- dried a-SiO2 with strained, exposed Si atoms and 1.4 free OH groups per nm², surface O atom (bonded to 2 Si, and to Hf of the adsorbate; 0.6 Å below the adsorbate-free surface's top heavy atom) beside intact adsorbed HfCp(NMe2)3, adsorption density 0.69 nm⁻²: r²SCAN on r²SCAN+rVV10 geometries (remark: one small patch, and a learned potential made the glass; the surface is metastable, as it has a lower form; partly dissociated, with a bond stretched by over 18%) O Bader charge (ground state) -1.49 e, q_Bader(O) with the core hole (hole charge included) -0.89 e
- O-precovered Ru(0001) (0.25 ML, hcp sites, 2×2), O atom (bonded to C) of intact adsorbed CO, adsorption density 0.99 nm⁻²: r²SCAN on r²SCAN+rVV10 geometries O Bader charge (ground state) -1.12 e, q_Bader(O) with the core hole (hole charge included) -0.71 e, number of electrons gained by the adsorbate on core-hole formation from Bader analysis, which overestimates the charge transfer 0.89
- monoclinic gallium(III) oxide, Sn(Ga) defect, charge +1, on the Ga site with 6 O at 1.94 to 2.07 Å, atom: O with 2 Ga at 1.86 to 1.98 Å and 1 Sn at 2.03 Å, 2.0 Å from the defect: r²SCAN net Bader charge on O in the ground state -1.29 e, change in O Bader charge relative to the perfect crystal 0.01 e
- OH-terminated m-HfO2(-111) (terminal OH: 2.3 nm⁻², bridging OH: 2.3 nm⁻²), surface O atom (bonded to 3 Hf, and to Hf of the adsorbate; 0.9 Å below the adsorbate-free surface's top heavy atom) beside the adsorbed product of the step O-H* + O-HfBr3* → (O)2HfBr2* + HBr (earlier: HfBr4 binds at O-H and loses Br as HBr), adsorption density 0.76 nm⁻²: r²SCAN on r²SCAN+rVV10 geometries (remark: the product may have lower forms) O Bader charge (ground state) -1.35 e, q_Bader(O) with the core hole (hole charge included) -0.83 e
- non-crystalline Al2O3 carrying 7.2 OH per nm² of surface, surface O atom (bonded to 3 Al; 3.8 Å below the adsorbate-free surface's top heavy atom) beside reacted ZnEt2 (split into C2H5Zn (on O) and C2H5 (on Al)), adsorption density 0.45 nm⁻²: r²SCAN on r²SCAN+rVV10 geometries (remark: one small patch, and a learned potential made the glass; the surface is metastable, as it has a lower form; other products may be lower) O Bader charge (ground state) -1.66 e, q_Bader(O) with the core hole (hole charge included) -0.94 e
- AlN(0001) slab with a mixed top termination of 75% Al–NH2 and 25% Al–NH3, O atom (bonded to Mo; accepting an H bond from N; one of 2 alike) of intact adsorbed MoO2Cl2, adsorption density 1.00 nm⁻²: r²SCAN on r²SCAN+rVV10 geometries (remark: the slab has an unscreened polarization field; less sure, as electrons probably drifted into a level that the hole pulls down) q_Bader(O) with the core hole (hole charge included) -0.56 e, number of electrons gained by the adsorbate on core-hole formation from Bader analysis, which overestimates the charge transfer 0.32
- clean GaAs(110) surface, O atom (bonded to 3 Ga of the surface) of reacted O3 (split into O2 (on As and Ga) and O (on Ga)), adsorption density 0.74 nm⁻²: r²SCAN on r²SCAN+rVV10 geometries (remark: other products may be lower) O Bader charge (ground state) -1.26 e, q_Bader(O) with the core hole (hole charge included) -0.80 e, number of electrons gained by the adsorbate on core-hole formation from Bader analysis, which overestimates the charge transfer 0.52
- zircon-type ZrSiO4, N(O) defect, net charge -1 e: r²SCAN mean Bader charge per atom for 2 O atoms lying 3.1 Å from the defect center -1.49 e, net atomic charge from Bader analysis for one Si atom 3.3 Å from the center of the defect 3.19 e, net atomic charge from Bader analysis for one O atom 3.4 Å from the center of the defect -1.49 e, mean Bader charge per atom for 3 O atoms lying 4.2 Å from the defect center -1.49 e
- CoAl in Pm-3m, interstitial O, most stable site, O next to 2 Co and 4 Al: r²SCAN (remark: run without spin, though r2SCAN would give the crystal moments) Bader charge on O -1.65 e, QTAIM atomic basin volume of O 9.2 Å^3
- bare Ir(111) surface, O atom (in C4O4W; bonded to C; O-C 1.18 Å) of reacted W(CO)6 (split into C4O4W (on Ir) and 2 × CO (on Ir)), adsorption density 0.98 nm⁻²: r²SCAN on r²SCAN+rVV10 geometries (remark: other products may be lower) O Bader charge (ground state) -1.12 e, q_Bader(O) with the core hole (hole charge included) -0.74 e, number of electrons gained by the adsorbate on core-hole formation from Bader analysis, which overestimates the charge transfer 0.90
- TiN(001)–amorphous Al2O3–TiN(001) junction with O added at an areal density of 5.2 nm⁻², O atom (bonded to 1 Al at 1.81 Å and 2 Ti at 1.88 to 1.97 Å; 3.0 Å from the defect's centre; 1.8 Å into the amorphous Al2O3 from the electrode's outer plane) at interstitial O (2.1 Å into the amorphous Al2O3 from the electrode's outer plane) in a stack: r²SCAN (remark: one small model of the interface; the stack has a lower, rebuilt form; includes a wider rearrangement of the stack; atoms move off their sites) O Bader charge (ground state) -1.35 e, number of electrons gained by the core-ionized atom in bands within ~1 eV of E_F 0.00
- HZO in Pc, V(O) defect, polar orthorhombic phase, Hf and Zr in alternate (001) planes, charge +2, on the O site with 2 Hf at 2.04 to 2.14 Å and 1 Zr at 2.17 Å, atom: O with 2 Hf at 2.09 to 2.10 Å and 1 Zr at 2.25 Å, 2.4 Å from the defect: r²SCAN net Bader charge on O in the ground state -1.35 e, change in O Bader charge relative to the perfect crystal -0.03 e
- magnesia, Sn(Mg) defect, charge +2, atom: O with 1 Sn at 2.07 Å and 5 Mg at 2.16 to 2.19 Å, 2.1 Å from the defect: r²SCAN net Bader charge on O in the ground state -1.55 e, change in O Bader charge relative to the perfect crystal 0.12 e
- bare amorphous InGaZnO4, surface O atom (bonded to 2 Ga, and to Al of the adsorbate; 0.4 Å below the adsorbate-free surface's top heavy atom) beside intact adsorbed AlMe2(OiPr), coverage 0.86 per nm²: r²SCAN on r²SCAN+rVV10 geometries (remark: one small patch, and a learned potential made the glass) O Bader charge (ground state) -1.37 e, q_Bader(O) with the core hole (hole charge included) -0.83 e
- rutile titania, Y(Ti) defect, charge -1, atom: O with 2 Ti at 1.89 to 1.90 Å and 1 Y at 2.19 Å, 2.2 Å from the defect: r²SCAN net Bader charge on O in the ground state -1.19 e, change in O Bader charge relative to the perfect crystal -0.02 e
- cerium dioxide in Fm-3m, structure prototype: CaF2: r²SCAN Bader charge of O (on the site beside 4 Ce and 6 O) -1.20 e, Bader charge of Ce (on the site beside 8 O) 2.39 e
- bare Cu(111) surface, O atom (bonded to H and C, and to Cu of the surface; donating an H bond to O) of intact adsorbed hexafluoroacetylacetone (enol), adsorption density 1.14 nm⁻²: r²SCAN on r²SCAN+rVV10 geometries O Bader charge (ground state) -1.18 e, q_Bader(O) with the core hole (hole charge included) -0.80 e, number of electrons gained by the adsorbate on core-hole formation from Bader analysis, which overestimates the charge transfer 0.60
- monoclinic zirconium dioxide in P21/c, Sn(Zr) defect, charge 0, atom: O with 3 Zr at 2.12 to 2.23 Å and 1 Sn at 2.42 Å, 2.4 Å from the defect: r²SCAN net Bader charge on O in the ground state -1.34 e, change in O Bader charge relative to the perfect crystal 0.02 e
- TiN(111), with a full layer of O in the places of the next N, and H on one O in three, O atom (bonded to O, and to Ti of the surface; accepting an H bond from O; one of 2 alike) of intact adsorbed O3, coverage 1.08 per nm²: r²SCAN on r²SCAN+rVV10 geometries (remark: an idealized termination; at best metastable, as a reacted form is lower; a bond of the surface opens) O Bader charge (ground state) -0.51 e, q_Bader(O) with the core hole (hole charge included) -0.42 e, number of electrons gained by the adsorbate on core-hole formation from Bader analysis, which overestimates the charge transfer 0.88
- unpassivated silicon (100) in the p(2×2) tilted-dimer structure, O atom (bonded to C, and to Si of the surface) of intact adsorbed EtCOOH, adsorption density 0.85 nm⁻²: r²SCAN on r²SCAN+rVV10 geometries O Bader charge (ground state) -1.34 e, q_Bader(O) with the core hole (hole charge included) -0.80 e, number of electrons gained by the adsorbate on core-hole formation from Bader analysis, which overestimates the charge transfer 0.37
- a-HfO2/a-SiO2 between TiN(001) electrodes with 1.7 extra O atoms per nm², O atom (bonded to 1 Al at 1.89 Å, 2 Hf at 2.07 to 2.16 Å and 1 Ti at 2.22 Å; bonded to the added Al; 2.1 Å into the amorphous HfO2 from the electrode's outer plane) at Al on N's site (2.3 Å into the amorphous HfO2 from the electrode's outer plane) in a stack: r²SCAN (remark: one small model of the interface; includes a wider rearrangement of the stack; atoms move off their sites) O Bader charge (ground state) -1.51 e, number of electrons gained by the core-ionized atom in bands within ~1 eV of E_F 0.00
- Y2O3(111) (bixbyite, fluorinated, F coverage 9.3 nm⁻²), surface O atom (bonded to 4 Y; 1.9 Å below the surface's top heavy atom; one of 14 alike): r²SCAN on r²SCAN+rVV10 geometries (remark: one of several forms of this termination) O Bader charge (ground state) -1.45 e, q_Bader(O) with the core hole (hole charge included) -0.86 e, spread of the O 1s initial-state shifts across like atoms (highest minus lowest) 0.79 eV
- fluorinated bixbyite In2O3(111), with 3.4 bridging F per nm², surface O atom (bonded to 4 In; 1.8 Å below the surface's top heavy atom; one of 9 alike): r²SCAN on r²SCAN+rVV10 geometries O Bader charge (ground state) -1.26 e, q_Bader(O) with the core hole (hole charge included) -0.81 e, spread of the O 1s initial-state shifts across like atoms (highest minus lowest) 0.13 eV